Calculated properties

r²SCAN ΔSCF predicts that C on N's site next to P on Si's site in Si2N2O [Cmc21] (charge 0, atom: P with 1 O at 1.60 Å, 1 C at 1.65 Å and 2 N at 1.67 to 1.68 Å, part of the defect) (remark: such values missed their lab check, which had only other elements) has a P 2p core-level binding energy shift relative to substitutional P on the Si site in charge state +1 of -1.89 eV, an initial-state term of ΔE_B(P 2p) (reference: P on the Si site, defect charge +1) of -1.75 eV and a core-hole screening contribution to the P 2p binding-energy shift with respect to substitutional P_Si with charge +1 of -0.14 eV.